DFT results

We ran r2SCAN with HSE06 band edges on Re on C's site in C (space group Fd-3m) (in the growth that favours it most, with chemical potentials relative to the elements of -0.18 eV for Re and 0.12 eV for C) (remark: not converged with the cell's size; not checked against measurements) and found that its formation energy at the VBM for charge state +1 is 11.19 eV, its formation energy at the VBM for charge state 0 is 12.94 eV, its formation energy at the VBM for charge state -1 is 16.22 eV and its midgap formation energy is 12.94 eV. When interstitial palladium in A-La2O3 (under the most favourable growth conditions for the dopant, Δμ_Pd = 0 eV relative to the elemental phase) is calculated with r2SCAN with HSE06 band edges (remark: a lower state may be missing; an unsure finite-size correction; not checked against measurements), the formation energy at the VBM for charge state +4 is -3.62 eV. We ran r2SCAN with HSE06 band edges on yttrium on the zirconium site in ordered Hf0.5Zr0.5O2 (space group Cmmm, no. 65) (under the most favourable growth conditions for the dopant, Δμ_Y = -8.3 eV and Δμ_Zr = -9.04 eV relative to the elemental phases) (remark: the host itself is unstable; the chemical potentials are unsure; not checked against measurements) and found that its formation energy at the VBM for charge state +1 is 2.27 eV, its formation energy at the VBM for charge state -1 is 2.62 eV and its midgap formation energy is -0.03 eV. When yttrium on the aluminum site in wurtzite AlN (under the most favourable growth conditions for the dopant, Δμ_Y = -1.03 eV and Δμ_Al = -0.37 eV relative to the elemental phases) is calculated with r2SCAN with HSE06 band edges (remark: not converged with the cell's size; not checked against measurements), the formation energy at the VBM for charge state 0 is 2.14 eV, the formation energy at the VBM for charge state -1 is 8.05 eV and the midgap formation energy is 2.14 eV. We ran r2SCAN with HSE06 band edges on arsenic on the titanium site in rhombohedral BaTiO3 (under the most favourable growth conditions for the dopant, Δμ_As = 0 eV and Δμ_Ti = -5.34 eV relative to the elemental phases) (remark: not checked against measurements) and found that its formation energy at the VBM for charge state +1 is -0.92 eV, its formation energy at the VBM for charge state 0 is 2.17 eV, its formation energy at the VBM for charge state -1 is 4.43 eV and its midgap formation energy is 1.06 eV. When tin on the selenium site in 2H-MoSe2 (space group P63/mmc, no. 194) (under the most favourable growth conditions for the dopant, Δμ_Sn = 0 eV and Δμ_Se = -1.13 eV relative to the elemental phases) is calculated with r2SCAN+rVV10 with HSE06 band edges (remark: not checked against measurements), the formation energy at the VBM for charge state 0 is 1.77 eV, the formation energy at the VBM for charge state -1 is 2.41 eV, the formation energy at the VBM for charge state -2 is 3.40 eV and the midgap formation energy is 1.71 eV. We ran r2SCAN with HSE06 band edges on interstitial iron in ordered Ge0.25Si0.75 (space group P-4m2, no. 115) (ordered alloy, under the most favorable growth conditions for the defect, Δμ_Fe = -0.84 eV relative to the elemental phase) (remark: a lower state may be missing; the defect may not keep this charge in a larger cell; not checked against measurements) and found that its formation energy at the VBM for charge state +2 is 2.61 eV and its formation energy at the VBM for charge state -1 is 3.97 eV. When boron on the silicon site in hafnon (HfSiO4) (under the most favourable growth conditions for the dopant, Δμ_B = -4.8 eV and Δμ_Si = -7.1 eV relative to the elemental phases) is calculated with r2SCAN with HSE06 band edges (remark: not checked against measurements), the formation energy at the VBM for charge state +1 is 1.36 eV, the formation energy at the VBM for charge state -1 is 3.32 eV and the midgap formation energy is -0.30 eV. When Si on Ta's site in ferroelectric LiTaO3 (space group R3c) (in the growth that favours it most, with chemical potentials relative to the elements of -6.96 eV for Si and -8.36 eV for Ta) is calculated with r2SCAN with HSE06 band edges (remark: not checked against measurements), the formation energy at the VBM for charge state +3 is -1.25 eV, the formation energy at the VBM for charge state +2 is 0.41 eV, the formation energy at the VBM for charge state +1 is 1.94 eV, the formation energy at the VBM for charge state 0 is 3.27 eV, the formation energy at the VBM for charge state -1 is 4.55 eV and the midgap formation energy is 1.84 eV. When carbon on the nitrogen site in Al7BN8 (space group Cm, no. 8) (ordered alloy, 2a site coordinated by 1 B and 3 Al at an average distance of 1.83 Å, chemical potentials set to those of the pure elements) is calculated with HSE06 (remark: not checked against measurements), the formation energy at the VBM for charge state -1 is 6.19 eV. When boron on the arsenic site in CuAu-ordered Ga0.5Al0.5As (space group P-4m2, no. 115) (ordered alloy, at the chemical-potential limit that minimizes the defect formation energy, μ_B = -0.09 eV and μ_As = -0.9 eV referenced to the elements) is calculated with r2SCAN with HSE06 band edges (remark: not checked against measurements), the formation energy at the VBM for charge state -1 is 3.30 eV, the formation energy at the VBM for charge state -2 is 3.77 eV and the midgap formation energy is 1.92 eV. We ran r2SCAN with HSE06 band edges on tungsten on the indium site in ordered In0.125Al0.875N (space group Cm, no. 8) (chemically ordered alloy, μ − μ_element = -1.09 eV for W and 0 eV for In) (remark: the defect may not keep this charge in a larger cell; not checked against measurements) and found that its formation energy at the VBM for charge state -2 is 13.27 eV. When antimony on the germanium site in cristobalite-like GeSe2 (space group I-42d, no. 122) (under the most favourable growth conditions for the dopant, Δμ_Sb = -0.71 eV and Δμ_Ge = -0.89 eV relative to the elemental phases) is calculated with r2SCAN+rVV10 with HSE06 band edges (remark: not checked against measurements), the formation energy at the VBM for charge state +1 is 0.03 eV, the formation energy at the VBM for charge state 0 is 1.08 eV, the formation energy at the VBM for charge state -1 is 2.21 eV and the midgap formation energy is 1.02 eV. When Ge on Se's site in As2Se3 (space group C2/m) (on the 4i site with 3 As neighbours at a mean 2.64 Å, in the growth that favours it most, with chemical potentials relative to the elements of -0.49 eV for Ge and -0.2 eV for Se) is calculated with r2SCAN+rVV10 with HSE06 band edges (remark: a lower state may be missing; not checked against measurements), the formation energy at the VBM for charge state 0 is 1.66 eV, the formation energy at the VBM for charge state -1 is 2.44 eV, the formation energy at the VBM for charge state -2 is 2.65 eV and the midgap formation energy is 1.59 eV. We ran r2SCAN with HSE06 band edges on iron on the magnesium site in normal spinel MgAl2O4 (under the most favourable growth conditions for the dopant, Δμ_Fe = 0 eV and Δμ_Mg = -3.35 eV relative to the elemental phases) (remark: the defect may not keep this charge in a larger cell; an unsure finite-size correction; not checked against measurements) and found that its formation energy at the VBM for charge state +4 is -3.39 eV and its formation energy at the VBM for charge state +3 is -3.85 eV. We ran r2SCAN with HSE06 band edges on interstitial aluminum in rutile GeO2 (under the most favourable growth conditions for the dopant, Δμ_Al = -4.23 eV relative to the elemental phase) (remark: a lower state may be missing; an unsure finite-size correction; not checked against measurements) and found that its formation energy at the VBM for charge state +3 is -3.97 eV and its midgap formation energy is 1.67 eV.